Calculated properties

ZrCuSi (space group I4/mmm, No. 139) was studied in phonons alone in PBEsol, at 300 K, where its electron mean free path λ (300 K) equals 13.3 nm.
Ba2Ga2H9F (space group R3) was studied in GGA-PBE, where its enthalpy of formation equals -0.57 eV atom⁻¹.
LaPd2Si (space group Pnma) was studied in r²SCAN, where its rms Fermi velocity equals 3.12 10⁵ m/s.
ZrCu5 (space group F-43m) was studied in PBEsol with the coupling to phonons, where its electronic heat capacity coefficient γ_el equals 14.28 mJ/(mol K²).